DFT results

Compound	Case	Theory	Remark	Al 2p final-state shift vs. the average peak position in the interior of the pristine Al$_{0.25}$Ga$_{0.75}$N [eV]
Al$_{0.25}$Ga$_{0.75}$N(0001)–Al$_{2}$O$_{3}$ interface structure	Al atom (bonded to 3 O at 1.71 to 2.20 Å and 1 N at 1.90 Å; 2.5 Å from the defect's centre; 1.0 Å into the amorphous Al2O3 from the interface at the N face (000-1) of Al0.25Ga0.75N) at an O vacancy (charge +2; 1.1 Å into the amorphous Al2O3 from the interface at the N face (000-1) of Al0.25Ga0.75N) in a stack	PBEsol ΔSCF on HSE06 geometries	atoms' shifts narrowly missed their lab check; one small model of the interface; the glass has partly ordered; includes a wider rearrangement of the stack; the frozen core made Al's shifts 12% off in test molecules; includes this model's interface dipole	0.24